t-phase ZrO2 (P42/nmc) with 6.25% Y (cation-site basis) and 1.56% compensating O vacancies (O-site basis), epitaxially strained to the (001) plane of the polar phase at -2% biaxial strain, in its own lowest-energy orientation, single Zr30Y2O63 SQS / LDA (remark: the same calculation in r2SCAN+rVV10 missed its lab check) / tr(ε^S)/3 (static, relative): 32.4 / static κ normal to the film at fixed strain, in-plane fourfold axis: 37.7 / lowest principal clamped static permittivity ε^S: 22.9 / intermediate principal static dielectric constant (strain-clamped): 35.6 / ε_max^S (static, largest principal value): 38.7
ZrO2:Ca (3.12 cat%) in the monoclinic P21/c phase with compensating V_O on 1.56% of sites, epitaxially strained to the (001) plane of the polar phase at +3% biaxial strain, in its own lowest-energy orientation, single Zr31CaO63 SQS / LDA (remark: not checked against measurements) / tr(ε^S)/3 (static, relative): 19.5 / clamped out-of-plane static permittivity, with the long and twofold axes both in the film plane: 21.4 / one third of the trace of the optical dielectric tensor: 5.19 / lowest principal clamped static permittivity ε^S: 16.7 / intermediate principal static dielectric constant (strain-clamped): 20.4 / ε_max^S (static, largest principal value): 21.4
tetragonal polymorph of ZrO2 (P42/nmc) with silicon replacing 6.25% of the host cations, epitaxially strained to the (111) plane of the polar phase at -2% biaxial strain, in its own lowest-energy orientation, single Zr30Si2O64 SQS / LDA (remark: the same calculation in r2SCAN+rVV10 missed its lab check; functionals disagree widely) / tr(ε^S)/3 (static, relative): 41.0 / out-of-plane static dielectric constant (constant strain, fourfold axis ~55° from the surface normal): 50.5 / lowest principal clamped static permittivity ε^S: 20.7 / intermediate principal static dielectric constant (strain-clamped): 35.6 / ε_max^S (static, largest principal value): 66.7
rutile TiO2 with 2 Al_Ti and 1 V_O per 16-f.u. cell, lowest arrangement found, (110) film at -2% biaxial strain, space group Fmm2, the ideal rutile cell's axes a ≤ b, single domain at 0 K and fixed strain / PBEsol (remark: the same calculation in r2SCAN+rVV10 missed its lab check; the rutile cell can't hold a distortion that may lower it; for one orientation of the dopants; undoped rutile TiO2 comes out much too soft) / mean static dielectric constant ε_0: 67.8 / total (electronic + ionic) out-of-plane dielectric constant: 36.3 / static dielectric constant ε_0 in the a direction: 36.4 / total (electronic + ionic) dielectric constant along b: 36.4 / ε_c(0): 131
P21/c-phase ZrO2 with 6.25% of cation sites Y, 6.25% of cation sites Ga and 3.12% of O sites vacant to compensate charge, fully relaxed, single Zr28Y2Ga2O62 SQS / r2SCAN / tr(ε^S)/3 (static, relative): 19.5 / lowest principal clamped static permittivity ε^S: 16.7 / intermediate principal static dielectric constant (strain-clamped): 20.1 / ε_max^S (static, largest principal value): 21.6
t-ZrO2 (P42/nmc) with 3.12% N on the anion sites and 1.56% compensating O vacancies (per O site), sharing the in-plane lattice of the polar phase's (001) film at 0% biaxial strain, in the orientation where its own energy is lowest, Zr32O61N2 computational cell / LDA (remark: the same calculation in r2SCAN+rVV10 missed its lab check) / tr(ε^S)/3 (static, relative): 42.2 / static κ normal to the film at fixed strain, in-plane fourfold axis: 52.1 / lowest principal clamped static permittivity ε^S: 21.0 / intermediate principal static dielectric constant (strain-clamped): 49.0 / ε_max^S (static, largest principal value): 56.5
anatase TiO2 with 1 Sr for Ti and 2 interstitial H in 8 formula units, lowest arrangement found, stress-free, space group P2, the ideal anatase cell's axes a ≤ b, single domain at 0 K and fixed strain / LDA (remark: the same calculation in r2SCAN+rVV10 missed its lab check) / mean static dielectric constant ε_0: 30.1 / static dielectric constant ε_0 in the a direction: 33.9 / total (electronic + ionic) dielectric constant along b: 33.9 / ε_c(0): 22.4
N-substituted m-phase HfO2 (P21/c) with an anion-site N fraction of 3.12% and a compensating O-vacancy fraction of 1.56%, sharing the in-plane lattice of the polar phase's (111) film at -2% biaxial strain, in the orientation where its own energy is lowest, Hf32O61N2 computational cell / PBEsol (remark: not checked against measurements; the monoclinic phase is strongly distorted) / tr(ε^S)/3 (static, relative): 20.8 / ε_zz(0) at fixed strain, z along the film normal, long axis ≈55° and twofold axis ≈55° from z, z within its acute angle: 21.4 / one third of the trace of the optical dielectric tensor: 5.04 / lowest principal clamped static permittivity ε^S: 15.5 / intermediate principal static dielectric constant (strain-clamped): 20.8 / ε_max^S (static, largest principal value): 26.2
monoclinic (P21/c) Hf0.5Zr0.5O2 with La on 12.5% of the cation sites and compensating vacancies on 3.12% of the O sites, clamped to the polar phase's (111) plane at +2% biaxial strain, in its own lowest orientation, one quasi-random Hf14Zr14La4O62 cell / LDA (remark: not checked against measurements) / tr(ε^S)/3 (static, relative): 20.9 / strain-clamped static relative permittivity normal to the film, long axis at about 55° and twofold axis at about 55° to the normal, which lies in the obtuse angle: 20.8 / one third of the trace of the optical dielectric tensor: 5.19 / lowest principal clamped static permittivity ε^S: 18.7 / intermediate principal static dielectric constant (strain-clamped): 21.5 / ε_max^S (static, largest principal value): 22.5
perovskite CaTiO3, (111) film at -2% biaxial strain, space group P21/c, pseudocubic axes a ≤ b ≤ c, single domain at 0 K and fixed strain / LDA (remark: the same calculation in r2SCAN+rVV10 missed its lab check; r2SCAN+rVV10 overestimates undoped CaTiO3's permittivity) / mean static dielectric constant ε_0: 118 / total (electronic + ionic) out-of-plane dielectric constant: 129 / static dielectric constant ε_0 in the a direction: 83.4 / total (electronic + ionic) dielectric constant along b: 135 / ε_c(0): 135
Be-alloyed rock-salt MgO containing 2 Be in place of Mg per 16 formula units, one quasi-random cell, (001) film at 0% biaxial strain, space group Cm, pseudocubic axes a ≤ b, single domain at 0 K and fixed strain / PBEsol (remark: the same calculation in r2SCAN+rVV10 missed its lab check; r2SCAN+rVV10 misses the rise in permittivity seen in real (Be,Mg)O films) / mean static dielectric constant ε_0: 10.3 / total (electronic + ionic) out-of-plane dielectric constant: 10.1 / static dielectric constant ε_0 in the a direction: 10.1 / total (electronic + ionic) dielectric constant along b: 10.9 / ε_c(0): 10.1
Ruddlesden-Popper phase Ba3Zr2O7, (001) film at -2% biaxial strain, space group Ccce, the ideal Ruddlesden-Popper cell's axes a ≤ b, single domain at 0 K and fixed strain / PBEsol (remark: not checked against measurements) / mean static dielectric constant ε_0: 35.2 / total (electronic + ionic) out-of-plane dielectric constant: 27.3 / static dielectric constant ε_0 in the a direction: 39.2 / total (electronic + ionic) dielectric constant along b: 39.2 / ε_c(0): 27.3
polar o-phase (Pca21) HfO2 containing uncompensated O vacancies at a site concentration of 1.56%, Hf32O63 supercell, +2% biaxial strain in the (001) film plane / PBEsol (remark: not checked against measurements) / tr(ε^S)/3 (static, relative): 24.7 / static dielectric constant normal to the film at fixed strain: 24.2 / one third of the trace of the optical dielectric tensor: 5.33 / κ along the long axis a (static, fixed strain): 21.6 / ε_22(0), electronic plus ionic, at fixed strain: 28.4 / static k value along the polar c axis at fixed strain: 24.2
tetragonal (P42/nmc) ZrO2 with Ce on 12.5% of the cation sites, stress-free, one quasi-random Zr28Ce4O64 cell / LDA (remark: the same calculation in r2SCAN+rVV10 missed its lab check) / tr(ε^S)/3 (static, relative): 37.5 / lowest principal clamped static permittivity ε^S: 24.2 / intermediate principal static dielectric constant (strain-clamped): 41.4 / ε_max^S (static, largest principal value): 46.7
Al-substituted polar orthorhombic Hf0.5Zr0.5O2 with Al on 6.25% of cation sites and 1.56% of the O sites vacant to compensate it, (001)-oriented film at -2% biaxial strain, single Hf15Zr15Al2O63 special quasirandom structure / LDA (remark: not checked against measurements) / tr(ε^S)/3 (static, relative): 23.2 / static dielectric constant normal to the film at fixed strain: 27.2 / one third of the trace of the optical dielectric tensor: 5.23 / κ along the long axis a (static, fixed strain): 19.3 / ε_22(0), electronic plus ionic, at fixed strain: 23.3 / static k value along the polar c axis at fixed strain: 27.2
polar orthorhombic (Pca21) ZrO2 with Tb on 6.25% of the cation sites and compensating vacancies on 1.56% of the O sites, stress-free, one quasi-random Zr30Tb2O63 cell / r2SCAN+rVV10 / tr(ε^S)/3 (static, relative): 26.3 / κ along the long axis a (static, fixed strain): 21.2 / ε_22(0), electronic plus ionic, at fixed strain: 26.7 / static k value along the polar c axis at fixed strain: 30.9
Co-substituted polar orthorhombic HfO2 with Co on 3.12% of cation sites and 1.56% of the O sites vacant to compensate it, fully relaxed, single Hf31CoO63 SQS / r2SCAN+rVV10 / tr(ε^S)/3 (static, relative): 20.8 / κ along the long axis a (static, fixed strain): 18.7 / ε_22(0), electronic plus ionic, at fixed strain: 22.1 / static k value along the polar c axis at fixed strain: 21.7
tetragonal Hf0.5Zr0.5O2 (P42/nmc) whose cation sites are 6.25% Gd and 6.25% Ga and whose O sites are 3.12% vacant for charge compensation, fully relaxed, single Hf14Zr14Gd2Ga2O62 SQS / r2SCAN+rVV10 (remark: this method missed its lab check) / tr(ε^S)/3 (static, relative): 30.5 / lowest principal clamped static permittivity ε^S: 27.6 / intermediate principal static dielectric constant (strain-clamped): 28.5 / ε_max^S (static, largest principal value): 35.3
Ba-substituted polar orthorhombic ZrO2 with Ba on 6.25% of cation sites and 3.12% of the O sites vacant to compensate it, (001)-oriented film at +2% biaxial strain, single Zr30Ba2O62 special quasirandom structure / r2SCAN (remark: not checked against measurements) / tr(ε^S)/3 (static, relative): 35.2 / static dielectric constant normal to the film at fixed strain: 45.1 / one third of the trace of the optical dielectric tensor: 4.91 / κ along the long axis a (static, fixed strain): 26.9 / ε_22(0), electronic plus ionic, at fixed strain: 33.7 / static k value along the polar c axis at fixed strain: 45.1
rutile polymorph of TiO2, (111) film strained 25% of the way to the lattice of RhO2, space group Cmmm, the ideal rutile cell's axes a ≤ b, single domain at 0 K and fixed strain / LDA (remark: the same calculation in r2SCAN+rVV10 missed its lab check; undoped rutile TiO2 comes out much too soft) / mean static dielectric constant ε_0: 247 / total (electronic + ionic) out-of-plane dielectric constant: 295 / static dielectric constant ε_0 in the a direction: 204 / total (electronic + ionic) dielectric constant along b: 204 / ε_c(0): 333
monoclinic Hf0.5Zr0.5O2 (P21/c) alloyed with Sn at 6.25% of the metal sites, epitaxially strained to the (001) plane of the polar phase at 0% biaxial strain, in its own lowest-energy orientation, single Hf15Zr15Sn2O64 SQS / r2SCAN (remark: not checked against measurements) / tr(ε^S)/3 (static, relative): 18.8 / out-of-plane static permittivity at fixed strain, long axis along the film normal and twofold axis in plane: 15.8 / one third of the trace of the optical dielectric tensor: 4.72 / lowest principal clamped static permittivity ε^S: 15.4 / intermediate principal static dielectric constant (strain-clamped): 20.3 / ε_max^S (static, largest principal value): 20.7
polar orthorhombic (Pca21) ZrO2 with Er on 6.25% of the cation sites and compensating vacancies on 1.56% of the O sites, (001) film at -2% biaxial strain, one quasi-random Zr30Er2O63 cell / LDA (remark: not checked against measurements) / tr(ε^S)/3 (static, relative): 24.3 / static dielectric constant normal to the film at fixed strain: 28.6 / one third of the trace of the optical dielectric tensor: 5.42 / κ along the long axis a (static, fixed strain): 19.8 / ε_22(0), electronic plus ionic, at fixed strain: 24.4 / static k value along the polar c axis at fixed strain: 28.6
tetragonal polymorph of Hf0.5Zr0.5O2 (P42/nmc) with germanium replacing 6.25% of the host cations, epitaxially strained to the (111) plane of the polar phase at +3% biaxial strain, in its own lowest-energy orientation, single Hf15Zr15Ge2O64 SQS / r2SCAN+rVV10 (remark: this method missed its lab check; the tetragonal cell is distorted, and is tetragonal only on average) / tr(ε^S)/3 (static, relative): 31.7 / out-of-plane static dielectric constant (constant strain, fourfold axis ~55° from the surface normal): 25.0 / lowest principal clamped static permittivity ε^S: 19.9 / intermediate principal static dielectric constant (strain-clamped): 28.1 / ε_max^S (static, largest principal value): 47.3
polar orthorhombic (Pca21) ZrO2 with Sn on 6.25% of the cation sites, fully relaxed, single Zr30Sn2O64 SQS / r2SCAN+rVV10 / tr(ε^S)/3 (static, relative): 25.0 / κ along the long axis a (static, fixed strain): 20.9 / ε_22(0), electronic plus ionic, at fixed strain: 26.4 / static k value along the polar c axis at fixed strain: 27.6